Calculated properties

Crystal & Case & Functional & Remark & Result \\
\hline
Mo(110) (clean surface) & reaction C2H5O* → C2H4 + OH* at a full inhibitor layer of ethanol (bound by EtOH → C2H5O* + ½ H2; 5.9 per nm²), supercell area of 1.54 nm² & rev-vdW-DF2//r2SCAN+rVV10 & r2SCAN+rVV10 missed its lab check on layers' densities and losses; the reference surface relaxed to a lower form & activation energy 1.01 eV; largest barrier from any local minimum along the path 1.71 eV; ΔE_rxn (adsorbed products) 0.75 eV; reaction energy to the separated products 1.16 eV; byproduct desorption energy, E_des 0.42 eV \\
amorphous Si3N4 surface with 4.3 NH2 nm⁻² and 4.3 NH nm⁻² & reaction N-H* + HfCp(NMe2)3 → N-Hf(C5H5)(NMe2)2* + HNMe2 (HfCp(NMe2)3 = (cyclopentadienyl)tris(dimethylamido)hafnium), supercell area of 1.16 nm² & HSE06-D3(BJ)//r2SCAN+rVV10 & r2SCAN+rVV10 missed its lab check on barriers; a lower, reacted state exists; its edge-sharing tetrahedra may be unusually reactive; one patch of a glass that a learned potential made; the slab has a lower form & activation barrier from the adsorbed state 0.62 eV \\
Co(0001) (clean surface) & reaction Co(CO)3(NO) → O* + C3CoNO3*, supercell area of 0.84 nm² & r2SCAN+rVV10 & this method missed its lab check on barriers & activation barrier from the adsorbed state 0.42 eV; transition-state level, with the zero of energy at the separated reactants -2.26 eV \\
amorphous WO3 with 4.1 OH per nm² (a model of tungsten's native oxide) & reaction O-H* + Ru(EtCp)(dmpd) → O-Ru(EtCp)* + Hdmpd (Ru(EtCp)(dmpd) = (2,4-dimethylpentadienyl)(ethylcyclopentadienyl)ruthenium), 1.46 nm² cell & HSE06-D3(BJ)//r2SCAN+rVV10 & r2SCAN+rVV10 missed its lab check on barriers; a lower path may exist; one patch of a glass that a learned potential made; the saddle may be that of another motion & activation barrier from the adsorbed state 0.25 eV; transition-state level, with the zero of energy at the separated reactants -0.94 eV; largest barrier from any local minimum along the path 0.42 eV \\
rutile SnO2(110) terminated by 4.7 terminal and 4.7 bridging OH groups per nm² & reaction Ru(tmm)(CO)3 → Ru(tmm)(CO)2* + CO (Ru(tmm)(CO)3 = tricarbonyl(trimethylenemethane)ruthenium), supercell area of 1.29 nm² & HSE06-D3(BJ)//r2SCAN+rVV10 & r2SCAN+rVV10 missed its lab check on barriers; sensitive to the slab's thickness & activation barrier from the adsorbed state 1.67 eV; transition-state level, with the zero of energy at the separated reactants 1.06 eV \\
amorphous SiO2 with 4.1 OH per nm², carrying the product of O-H* + Mo(MeCp)(CO)2(NO) → O-Mo(CO)2(NO)* + MeCpH & reaction Mo(CO)2(NO)* + H2 → MoH(CO)2(NO)* + H* (with that H on an atom that held the fragment), 1.45 nm² cell & optB88-vdW//r2SCAN+rVV10 & not checked against measurements; one patch of a glass that a learned potential made; the slab has a lower form & activation barrier from the adsorbed state 1.04 eV; transition-state level, with the zero of energy at the separated reactants 0.78 eV; reaction energy with the products still adsorbed, referenced to the separated reactants 0.64 eV \\
clean TiSi2(001) with the C54 structure & reaction Mo(PhEt)2 → C16H19Mo* + H* (by C-H scission; Mo(PhEt)2 = bis(ethylbenzene)molybdenum), supercell area of 1.57 nm² & rev-vdW-DF2//r2SCAN+rVV10 & r2SCAN+rVV10 missed its lab check on barriers; a higher saddle may lie on the way; crowded by its periodic images; the adsorbed molecule has a nearly broken bond; the slab has a lower form & activation barrier from the adsorbed state 0.35 eV \\
Ru(0001) with 1 ML of H in fcc hollow sites & reaction MoOCl4 → MoOCl3* + Cl*, supercell area of 1.01 nm² & rev-vdW-DF2//r2SCAN+rVV10 & r2SCAN+rVV10 missed its lab check on barriers; crowded by its periodic images; the adsorbed molecule is an ion; the saddle may be that of another motion & activation barrier from the adsorbed state 0.74 eV \\
a-MoO3 surface (4.1 OH nm⁻²) representing the native oxide of molybdenum & reaction Mo(C6H6)2 → Mo(C6H6)* + C6H6, supercell area of 1.46 nm² & rev-vdW-DF2//r2SCAN+rVV10 & r2SCAN+rVV10 missed its lab check on barriers; a higher saddle may lie on the way; a lower path may exist; from a constrained structure, not a true saddle; its electronic state is in doubt; one patch of a glass that a learned potential made; other bonds change too; the path was followed in a higher electronic state & activation barrier from the adsorbed state 1.03 eV \\
Pt(111) (clean surface) & reaction C6H9* + H2O → hexyne + OH* at a full inhibitor layer of 3-hexyne (bound by hexyne → C6H9* + ½ H2; 3.0 per nm²), supercell area of 1.67 nm² & optB88-vdW//r2SCAN+rVV10 & r2SCAN+rVV10 missed its lab check on layers' densities and losses & activation barrier from the adsorbed state 1.84 eV; transition-state level, with the zero of energy at the separated reactants 1.56 eV; reaction energy with the products still adsorbed, referenced to the separated reactants 0.43 eV; reaction energy to the fully separated products, referenced to the separated reactants 2.14 eV; byproduct desorption energy, E_des 1.71 eV \\
bare W(110) & reaction C8H10N* + H2 → PhNMe2 + H* at a full inhibitor layer of N,N-dimethylaniline (bound by PhNMe2 → C8H10N* + ½ H2; 2.0 per nm²), 1.48 nm² cell & r2SCAN+rVV10 & this method missed its lab check on layers' densities and losses & activation barrier from the adsorbed state 0.40 eV; transition-state level, with the zero of energy at the separated reactants 0.33 eV; largest barrier from any local minimum along the path 1.86 eV \\
(-111) facet of monoclinic HfO2 bearing 2.3 terminal and 2.3 bridging hydroxyl (OH) groups per square nanometer & reaction O-H* + MoF6 → O-MoF5* + HF (with that O pulled off the surface), supercell area of 1.31 nm² & rev-vdW-DF2//r2SCAN+rVV10 & r2SCAN+rVV10 missed its lab check on barriers; a lower path may exist; includes a rearrangement of the surface; the adsorbed and transition states count from slightly different forms of the surface; the adsorbed molecule has a nearly broken bond & activation barrier from the adsorbed state 0.65 eV \\
Rh(111) (clean surface) & reaction C5H14NSi* → CH2* + C4H12NSi* at a full inhibitor layer of (dimethylamino)trimethylsilane (bound by SiMe3(NMe2) → SiC5H14N* + ½ H2; 2.0 per nm²), supercell area of 0.99 nm² & RPBE//r2SCAN+rVV10 & r2SCAN+rVV10 missed its lab check on layers' densities and losses; its electronic state is in doubt; r2SCAN+rVV10's magnetism here may be an artefact & activation energy 0.31 eV \\
TiN(111), with a full layer of O in the places of the next N, and H on one O in three & reaction O-H* + Hf(MeCp)2Me(OMe) → O-Hf(MeCp)2Me* + MeOH (Hf(MeCp)2Me(OMe) = methoxo(methyl)bis(methylcyclopentadienyl)hafnium), 1.62 nm² cell & r2SCAN+rVV10 & this method missed its lab check on barriers; the saddle may be that of another motion & activation barrier from the adsorbed state 1.96 eV; transition-state level, with the zero of energy at the separated reactants 0.65 eV \\
Si(100)-(2×1):NH2,H (one pair per dimer, NH2 confined to one side of the dimer row) & reaction Ru(tmm)(CO)3 → Ru(tmm)(CO)2* + CO (Ru(tmm)(CO)3 = tricarbonyl(trimethylenemethane)ruthenium), supercell area of 1.18 nm² & ωB97M-V//r2SCAN+rVV10 & r2SCAN+rVV10 missed its lab check on barriers & activation barrier from the adsorbed state 1.66 eV; transition-state level, with the zero of energy at the separated reactants 1.13 eV \\
amorphous Al2O3 with 7.2 OH nm⁻² after the reaction O-H* + MoOF4 → O-MoOF3* + HF & reaction MoOF3* + H2 → MoHF3(OH)*, supercell area of 1.11 nm² & HSE06-D3(BJ)//r2SCAN+rVV10 & not checked against measurements; a lower path may exist; one patch of a glass that a learned potential made; the slab has a lower form & activation barrier from the adsorbed state 2.22 eV; transition-state level, with the zero of energy at the separated reactants 2.11 eV \\
bare Cu(111) & reaction Ru(tmm)(CO)3 → C7H5O3Ru* + H* (by C-H scission; Ru(tmm)(CO)3 = tricarbonyl(trimethylenemethane)ruthenium), 0.88 nm² cell & rev-vdW-DF2//r2SCAN+rVV10 & r2SCAN+rVV10 missed its lab check on barriers; a lower, reacted state exists & activation barrier from the adsorbed state 0.76 eV \\
4H-SiC(0001), with one H on each top Si atom & reaction Si-H* + Hf(MeCp)2Me(OMe) → Si-OMe* + HfH(MeCp)2Me (Hf(MeCp)2Me(OMe) = methoxo(methyl)bis(methylcyclopentadienyl)hafnium), 0.98 nm² cell & r2SCAN+rVV10 & this method missed its lab check on barriers; a lower path may exist; on the hexagonally stacked one of this polytype's two terraces & activation barrier from the adsorbed state 2.58 eV; transition-state level, with the zero of energy at the separated reactants 1.98 eV \\
model Ru native oxide: disordered RuO2 overlayer on Ru(0001), 3.8 OH per nm² & reaction O-H* + Ru(EtCp)2 → O-Ru(EtCp)* + EtCpH (Ru(EtCp)2 = bis(ethylcyclopentadienyl)ruthenium) at a full inhibitor layer of butanethiol (bound by BuSH + OH* → C4H9S* + H2O; 3.8 per nm²), less one molecule per cell,, supercell area of 1.57 nm² & r2SCAN+rVV10 & not checked against measurements; a spectator ligand has slipped on or left its metal; an unconfirmed saddle; one patch of a glass that a learned potential made; the reference layer relaxed to a lower form & activation barrier from the adsorbed state 3.74 eV \\
H-capped germanium (100)-(2×1) surface, one H on each atom of the dimers & reaction Si2H6 → SiH3* + SiH3*, supercell area of 1.28 nm² & r2SCAN+rVV10 & this method missed its lab check on barriers; a lower path may exist & activation barrier from the adsorbed state 2.48 eV; transition-state level, with the zero of energy at the separated reactants 2.11 eV \\
GaN(0001) with 75% of the surface Ga atoms bearing OH and 25% bearing H2O & reaction O-H* + Hf(NMe2)4 → O-Hf(NMe2)3* + HNMe2 (with further changes of bonds; Hf(NMe2)4 = tetrakis(dimethylamido)hafnium), supercell area of 1.05 nm² & r2SCAN+rVV10 & this method missed its lab check on barriers; a lower path may exist; a lower, reacted state exists; the polar slab has an unscreened field; the slab has a lower form & activation barrier from the adsorbed state 0.29 eV \\
a-InGaZnO4 slab with 6.9 surface OH per nm² & reaction O-H* + Hf(OtBu)4 → O-Hf(OtBu)3* + tBuOH (Hf(OtBu)4 = tetrakis(tert-butoxo)hafnium), supercell area of 2.33 nm² & ωB97M-V//r2SCAN+rVV10 & r2SCAN+rVV10 missed its lab check on barriers; includes a rearrangement of the surface; one patch of a glass that a learned potential made; the adsorbed molecule has a nearly broken bond; the slab has a lower form & activation barrier from the adsorbed state 0.33 eV \\
Si0.5Ge0.5(100), with OH on each dimer's Si and H on its Ge, on alternate sides of the row & reaction Ge-H* + MoO2Cl2 → Ge-MoO2Cl* + HCl, 1.22 nm² cell & optB88-vdW//r2SCAN+rVV10 & r2SCAN+rVV10 missed its lab check on barriers; a lower path may exist; a lower, reacted state exists; one random arrangement of the alloy & activation barrier from the adsorbed state 1.12 eV \\